Computed values

Formula & Space group & System & Functional & Remark & Result \\
\hline
a-GaZnO (Ga:Zn = 1:5) & - & O atom (of a hydroxyl; neighbours Zn at 2.00 Å (which has 4 O), Zn at 2.00 Å (4 O), Zn at 2.20 Å (3 O); H at 0.994 Å; 0.99 Å from the defect) at interstitial H (charge -1; as a hydroxyl; nearest metals Zn at 2.3 Å, Zn at 2.3 Å, Zn at 2.4 Å, Zn at 2.6 Å and Zn at 2.9 Å) & HSE06 ΔSCF on r2SCAN geometries & a learned potential made the glass; it may ionize in a larger cell; metals trap two of the electrons, and in HSE06 such forms are almost never as stable as charge +1; includes a lasting rearrangement of the glass; without the cell's charged background, about 0.2 eV higher per unit of positive charge & core-level O 1s binding-energy shift (relative to its element's mean in the defect-free film) 1.01 eV \\
hydroxylated hexagonal La2O3(0001), with 10.0 OH per nm² & - & O atom (bonded to C; accepting 3 H bonds from O) of intact adsorbed hexafluoroacetylacetone (enol), coverage 0.83 per nm² & PBEsol ΔSCF on r2SCAN+rVV10 geometries & its lab check passed, but had no case like this; one of several forms of this termination; the surface is metastable, as it has a lower form; the substrate's O line converged slowly; a bond of the surface opens; a little less sure, as it converged slowly & core-level O 1s binding-energy shift (relative to the substrate's own line) 2.44 eV \\
monoclinic ZrO$_{2}$ & P2$_{1}$/c & selenium incorporated on the oxygen sublattice, charge +2, on the O site with 3 Zr at 2.05 to 2.16 Å, atom: O with 1 Se at 1.92 Å and 3 Zr at 2.21 to 2.24 Å, 1.9 Å from the defect & r2SCAN ΔSCF & such values missed their lab check & core-level O 1s binding-energy shift (relative to the same site in the perfect crystal) 1.38 eV; core-level O 1s binding-energy shift (relative to the mean over O's sites in the perfect crystal) 1.15 eV; initial-state part of the O 1s shift (relative to the same site in the perfect crystal) 1.77 eV; final-state (screening) part of the O 1s shift (relative to the same site in the perfect crystal) -0.39 eV \\
aminated monoclinic HfO2(001), with 3.8 bridging NH2 and 3.8 bridging OH per nm² & - & O atom (in C5HF6O2; bonded to C, and to Hf of the surface) of reacted hexafluoroacetylacetone (enol) (split into C5HF6O2 (on Hf) and H (on O)), coverage 0.95 per nm² & HSE06 ΔSCF on r2SCAN+rVV10 geometries & not checked against measurements; the surface is metastable, as it has a lower form; other products may be lower & core-level O 1s binding-energy shift (relative to O bonded to C in gaseous Hhfac) -2.59 eV \\
α-cristobalite SiO$_{2}$(101) with OSiMe3 and OH coverages of 2.4 and 2.4 nm⁻² & - & O atom (in a molecule with no bond to the surface; bonded to C and Si; one of 4 alike) of intact adsorbed Si(OEt)4, adsorbed at an areal density of 0.61/nm² & HSE06 ΔSCF on r2SCAN+rVV10 geometries & not checked against measurements; one of several forms of this termination & core-level O 1s binding-energy shift (relative to O bonded to C and Si in gaseous Si(OEt)4) -0.33 eV \\
TaN(001)/amorphous HfO$_{2}$/TaN(001) with an excess of 4.8 O atoms nm⁻² & - & O atom (bonded to 1 Ta at 1.99 Å and 2 Hf at 2.11 to 2.34 Å; 2.6 Å from the defect's centre; 1.9 Å into the amorphous HfO2 from the electrode's outer plane) at O on N's site (0.9 Å outside the electrode's outer plane) in a stack & LAK ΔSCF on r2SCAN geometries & atoms' shifts narrowly missed their lab check; one small model of the interface; the stack has a lower, rebuilt form & core-level O 1s binding-energy shift (relative to the same atom without the defect) -0.18 eV \\
a-GaZnO (Ga:Zn = 2:1) & - & O atom (neighbours Ga at 1.83 Å (which has 4 O), Ga at 1.88 Å (4 O), Ga at 1.94 Å (3 O); 3.88 Å from the defect) at an O vacancy holding one H (charge -1; as H on metal; the missing O was bonded to 2 Ga and 2 Zn; nearest metals Ga at 1.6 Å, Ga at 2.1 Å, Zn at 2.4 Å, Zn at 3.3 Å and Zn at 3.4 Å) & r2SCAN ΔSCF & not checked against measurements; a learned potential made the glass; metals trap two of the electrons; includes a lasting rearrangement of the glass; without the cell's charged background, about 0.2 eV higher per unit of positive charge & core-level O 1s binding-energy shift (relative to its element's mean in the defect-free film) -0.15 eV \\
orthorhombic HfO2(100) on amorphous Al2O3 & - & O atom (bonded to 1 Al at 1.75 Å and 2 Hf at 2.10 to 2.13 Å; at the interface) in a stack & HSE06 ΔSCF & atoms' shifts narrowly missed their lab check; one small model of the interface & core-level O 1s binding-energy shift (relative to the mean line inside the atom's own layer) -0.83 eV \\
HfO$_{2}$/SiO$_{2}$ gate stack on Si(001) & - & O atom (bonded to 1 Si at 1.66 Å and 2 Hf at 2.11 to 2.28 Å; 4.7 Å from the defect's centre; 0.4 Å into the amorphous SiO2 from the SiO2/HfO2 interface nearest the channel's upper face) at an O vacancy (charge 0; 0.5 Å into the amorphous SiO2 from the SiO2/HfO2 interface nearest the channel's upper face) in a stack & HSE06 ΔSCF & atoms' shifts narrowly missed their lab check; one small model of the interface; a final state kept from drawing electrons into an empty level & core-level O 1s binding-energy shift (relative to the mean line inside the amorphous SiO2 on the channel's upper face without the defect) -0.05 eV \\
a-InZnO (In:Zn = 2:1) & - & O atom (neighbours In at 2.06 Å (which has 5 O), In at 2.17 Å (6 O), In at 2.20 Å (5 O), In at 2.27 Å (5 O); 2.39 Å from the defect) at an O vacancy holding one H (charge +1; as H on metal; the missing O was bonded to 4 In; nearest metals In at 1.9 Å, In at 2.1 Å, In at 2.4 Å, In at 2.6 Å and In at 3.3 Å) & HSE06 ΔSCF on r2SCAN geometries & not checked against measurements; a learned potential made the glass; without the cell's charged background, about 0.2 eV higher per unit of positive charge & core-level O 1s binding-energy shift (relative to its element's mean in the defect-free film) 0.37 eV \\
polar-oriented GaN with SiO$_{2}$ overlayers & - & O atom (bonded to 3 Si at 1.76 to 1.79 Å; 2.4 Å from the defect's centre; 1.3 Å into the amorphous SiO2 from the interface at the N face (000-1) of GaN) at an O vacancy (charge +2; 2.7 Å into the amorphous SiO2 from the interface at the N face (000-1) of GaN) in a stack & PBEsol ΔSCF on HSE06 geometries & atoms' shifts narrowly missed their lab check; one small model of the interface & core-level O 1s binding-energy shift (relative to the same atom without the defect) 2.62 eV; initial-state part of the O 1s shift (relative to the same atom without the defect) 2.92 eV; final-state (screening) part of the O 1s shift (relative to the same atom without the defect) -0.30 eV \\
bare θ-TaN(0001), ending in Ta & - & O atom (in C6MoO6; bonded to C; one of 2 alike) of reacted Mo(CO)6 (split into C5MoO5 (on Ta) and CO (on Ta)), coverage 1.12 per nm² & RPBE ΔSCF on r2SCAN+rVV10 geometries & not checked against measurements; the surface is metastable, as it has a lower form; other products may be lower; a charge-transfer final state, so the main line may lie higher & core-level O 1s binding-energy shift (relative to O bonded to C in gaseous hexacarbonylmolybdenum, after adding the adsorbate-free surface's work function) -2.04 eV \\
SiO$_{2}$ on (110) silicon & - & O atom (bonded to 2 Si at 1.60 to 1.68 Å with an angle of 124°; 3.2 Å from the defect's centre; 4.3 Å into the amorphous SiO2 from the interface) at a Si dangling bond (backed by two O and one Si) with added O (charge -1; 1.8 Å into the amorphous SiO2 from the interface) in a stack & HSE06 ΔSCF & atoms' shifts narrowly missed their lab check; one small model of the interface & core-level O 1s binding-energy shift (relative to the mean line inside the amorphous SiO2 without the defect) -1.49 eV \\
clean GaN(10$\bar{1}$0) & - & O atom (bonded to C and Al, and to Ga of the surface) of intact adsorbed AlMe2(OiPr), adsorbed at an areal density of 1.01/nm² & r2SCAN ΔSCF on r2SCAN+rVV10 geometries & not checked against measurements; at best metastable, as a reacted form is lower & core-level O 1s binding-energy shift (relative to O bonded to C and Al in gaseous AlMe2(OiPr)) -0.07 eV; initial-state part of the O 1s shift (relative to O bonded to C and Al in gaseous AlMe2(OiPr)) 1.52 eV; final-state (screening) part of the O 1s shift (relative to O bonded to C and Al in gaseous AlMe2(OiPr)) -1.59 eV \\
a-GaZnO (Ga:Zn = 5:1) & - & O atom (neighbours Ga at 1.80 Å (which has 4 O), Ga at 1.81 Å (4 O); 3.35 Å from the defect) at an O vacancy (charge 0; the missing O was bonded to 3 Ga; nearest metals Ga at 1.5 Å, Ga at 1.7 Å, Ga at 2.4 Å, Ga at 3.1 Å and Ga at 3.4 Å) & LAK ΔSCF on r2SCAN geometries & not checked against measurements; a learned potential made the glass & core-level O 1s binding-energy shift (relative to its element's mean in the defect-free film) -0.80 eV \\
HfO$_{2}$ on (001) silicon & - & O atom (bonded to 1 Si at 1.61 Å and 1 Hf at 1.98 Å with an angle of 155°; 3.2 Å from the defect's centre; 0.9 Å into the amorphous HfO2 from the interface) at a Si dangling bond (backed by three Si) (charge 0; spin moment 1 μB; 0.7 Å into the Si from the interface) in a stack & HSE06 ΔSCF & atoms' shifts narrowly missed their lab check; one small model of the interface; the mean of any spin-split line & core-level O 1s binding-energy shift (relative to the mean line inside the amorphous HfO2 without the defect) -0.18 eV \\
amorphous multicomponent oxide with In, Ga and Zn cations in a mole ratio of 3:1:1 & - & O atom (neighbours Ga at 1.83 Å (which has 4 O), In at 2.09 Å (6 O), In at 2.27 Å (6 O); 2.55 Å from the defect) at an O vacancy with one H 2.1 Å away (charge -1; as H on metal; the missing O was bonded to 1 In and 3 Zn; the metals nearest to the vacant site are Zn at 1.6 Å, Zn at 1.9 Å, In at 2.0 Å, Zn at 2.7 Å and Zn at 3.3 Å) & LAK ΔSCF on r2SCAN geometries & not checked against measurements; a learned potential made the glass; it may ionize in a larger cell; metals trap two of the electrons, and in HSE06 such forms are almost never as stable as charge +1; without the cell's charged background, about 0.2 eV higher per unit of positive charge & core-level O 1s binding-energy shift (relative to its element's mean in the defect-free film) -0.33 eV \\